Computed values

According to vdW-DF3-opt2, LaScAs2Te2 (Pmn21) (remark: doubtful: it includes the strain energy of another functional's geometry) has a mixing energy relative to ScAsTe and LaAsTe in the Pnma structure of 18.48 meV atom⁻¹.